Calculated properties

PBEsol gives the band of the antisymmetric N-C stretch of CH3 bonded to N (mixed with the rock of CH3 bonded to N; the lower in wavenumber of 2 such; one mode per cell) at the reacting site after the step O-H* + HfCp(NMe2)3 → O-Hf(NMe2)3* + CpH on (101) surface of α-cristobalite SiO2 with 4.9 Q³ silanols/nm² (1.6 nm² cell) (remark: the product may have lower forms) a mean length of the stretching bonds of 1.465 Å.